| formula | system | functional | Δr(Zn) from the lattice site, q = -2 [Å] |
|---|---|---|---|
| rutile magnesium fluoride | substitutional Zn on the Mg site | DD-RSH-CAM | 0.84 |